Computed values

We ran DFT-r2SCAN on O_S (site 2 of 3) in orthorhombic lanthanum disulfide (1 out of 32) and found that its lattice constant a is 8.194 Å, its lattice constant b is 16.39 Å, its lattice constant c is 4.152 Å, its mean distance from the doped site to its nearest neighbour is 1.692 Å and its change in volume per atom is -0.422 %.
When Cu substituting for Pt in Fe6CoPt (space group I4/mmm) (1 in 4) is calculated with DFT-PBEsol, the lattice constant a is 5.722 Å, the lattice constant c is 5.704 Å, the mean distance from the doped site to its 8 nearest neighbours is 2.422 Å and the change in volume per atom is -1.635 %.
We ran DFT-r2SCAN on tetragonal Pd5Cd (space group P4/mmm) and found that its lattice constant a is 2.870 Å, its lattice constant c is 11.39 Å, its density is 11.40 g/cm³, its mean distance to the nearest neighbour is 2.765 Å and its mean distance from Cd to its 12 nearest neighbours is 2.841 Å.
When B substituting for S (site 2 of 2) in Y4CSeS2 (space group P2/m) (1 in 8) is calculated with DFT-r2SCAN, the lattice constant a is 6.718 Å, the lattice constant b is 3.866 Å, the lattice constant c is 6.792 Å, the mean distance from the doped site to its 6 nearest neighbours is 2.710 Å and the change in volume per atom is -0.298 %.